Computed values

formula  space group  experiment  functional  result
Ba₂Sr₃Pd₂  C2/m, monoclinic  -  r²SCAN  resistivity × MFP, worst axis 54.3 ×10⁻¹⁶ Ω m²
β-MgSO₄  -  -  HSE  calculated band gap 8.0 eV
HfPdGa₂  Cmcm, orthorhombic  -  r²SCAN  Ga–Ga nearest-neighbor distance 2.52 angstrom; nearest-neighbour bond length d(Pd–Ga) 2.52 angstrom; nearest-neighbour bond length d(Hf–Pd) 2.82 angstrom
Bi₂O₃  Pbcn, orthorhombic  Bi2O3 (δ): band gap 2.75 eV (indirect)  r2SCAN + SOC  r²SCAN energy gap with spin-orbit interaction 2.29 eV